Computed values

DFT (r2SCAN) predicts that a Fe2GeO5(010) slab (space group Cmcm) (9.8 Å film) has a work function of 6.5 eV.
BEEF-vdW predicts that neutral H at an interstitial site in Zn2Mg7Ca3 (space group C2/m) (36-atom cell, from the pure elements) (remark: doubtful: it includes the strain energy of another functional's geometry) has a formation energy of -0.1 eV.
hybrid DFT (HSE06) gives a (100) film of LaIrSn3 (about 10 Å thick (on the ordered crystal's own axes)) a calculated band gap of 0.0 eV.
DFT (r2SCAN) predicts that Ti2KCsO12I2 (space group C2) has a mean electron effective mass of 0.88 electron masses.